formula  case  method  remark  result
clean monoclinic ZrO2(-111) slab  W atom (bonded to 6 F, and to O of the surface) of intact adsorbed WF6, coverage 0.75 per nm²  PBEsol ΔSCF on r2SCAN+rVV10 geometries  not checked against measurements; at best metastable, as a reacted form is lower; less sure, as electrons probably drifted into a level that the hole pulls down; less sure for a transition metal in a compound  ΔBE(W 4f7/2) vs. gas-phase WF6 (reference W bonded to 6 F) -3.11 eV
a-InGaZnO4 with OH coverage of 6.9 nm⁻²  W atom (in C8H18N2W; bonded to 2 N, and to 2 O of the surface) of the adsorbed product of the step O-H* + O-W(NtBu)2(NMe2)* → (O)2W(NtBu)2* + HNMe2 (earlier: W(NtBu)2(NMe2)2 binds at O-H and loses NMe2 as HNMe2), coverage 0.86 per nm²  r2SCAN ΔSCF on r2SCAN+rVV10 geometries  not checked against measurements; one small patch, and a learned potential made the glass; the surface is metastable, as it has a lower form; the product may have lower forms; less sure for a transition metal in a compound  core-level W 4f7/2 binding-energy shift (relative to W bonded to 4 N in gaseous W(NtBu)2(NMe2)2) 0.47 eV; initial-state part of the W 4f7/2 shift (relative to W bonded to 4 N in gaseous W(NtBu)2(NMe2)2) 1.14 eV; final-state (screening) part of the W 4f7/2 shift (relative to W bonded to 4 N in gaseous W(NtBu)2(NMe2)2) -0.67 eV
4H-SiC(0001):OH (all top Si atoms singly terminated)  W atom (in F5W; bonded to 5 F, and to O of the surface) of the adsorbed product of the step O-H* + WF6 → O-WF5* + HF, coverage 1.02 per nm²  PBEsol ΔSCF on r2SCAN+rVV10 geometries  not checked against measurements; an idealized termination; the product may have lower forms; less sure, as electrons probably drifted into a level that the hole pulls down; less sure for a transition metal in a compound  ΔBE(W 4f7/2) vs. gas-phase WF6 (reference W bonded to 6 F) -4.03 eV
clean β-Si3N4(0001) surface  W atom (bonded to 4 N, and to 3 N of the surface) of intact adsorbed W(NtBu)2(NMe2)2, coverage 0.67 per nm²  r2SCAN ΔSCF on r2SCAN+rVV10 geometries  not checked against measurements; the surface is metastable, as it has a lower form; partly dissociated, with a bond stretched by over 18%; less sure, as electrons probably drifted into a level that the hole pulls down; less sure for a transition metal in a compound  core-level W 4f7/2 binding-energy shift (relative to W bonded to 4 N in gaseous W(NtBu)2(NMe2)2) 1.91 eV; final-state (screening) part of the W 4f7/2 shift (relative to W bonded to 4 N in gaseous W(NtBu)2(NMe2)2) -1.53 eV
clean Si0.5Ge0.5(100)-p(2×2) with buckled dimers  W atom (in F5W; bonded to 5 F, and to 2 Ge of the surface) of reacted WF6 (split into F5W (on Ge and Si) and F (on Si)), coverage 0.82 per nm²  HSE06 ΔSCF on r2SCAN+rVV10 geometries  not checked against measurements; one random arrangement of the alloy; other products may be lower; less sure, as electrons probably drifted into a level that the hole pulls down; less sure for a transition metal in a compound  ΔBE(W 4f7/2) vs. gas-phase WF6 (reference W bonded to 6 F) -6.55 eV
bare Mo(110)  W atom (bonded to 5 Cl, and to 2 Mo of the surface) of intact adsorbed WCl5, coverage 0.89 per nm²  RPBE ΔSCF on r2SCAN+rVV10 geometries  not checked against measurements; at best metastable, as a reacted form is lower; less sure for a transition metal in a compound  W 4f7/2 BE shift from W with 6 bonded F neighbors in WF6 vapor (WF of the adsorbate-free surface added) -9.08 eV